Simulation summary

compound	system	theory	remark	result
a-InZnO (In:Zn = 2:1)	O atom (bonded to 3 In; 3.06 Å from the defect) at an O vacancy holding one H (charge -1; as H on metal; the missing O was bonded to 3 In; nearest metals In at 1.7 Å, In at 1.9 Å, In at 2.2 Å, In at 3.3 Å and In at 3.7 Å)	r2SCAN	not checked against measurements; a learned potential made the glass; it may ionize in a larger cell; metals trap two of the electrons, and in HSE06 such forms are almost never as stable as charge +1; without the cell's charged background, about 0.2 eV higher per unit of positive charge; with the core hole its sign may differ	initial-state O 1s binding energy relative to the average for oxygen in the defect-free film -0.20 eV; initial-state O 1s core-level binding energy shift relative to the same atom in the defect-free structure 0.20 eV
fluorite CaF₂	point defect Fᵢ, net magnetization 1 μB (q = 0), 0 μB (q = -1)	HISS	such values missed their lab check	PL band width W(0 K) for electron capture by the 0 state 0.93 eV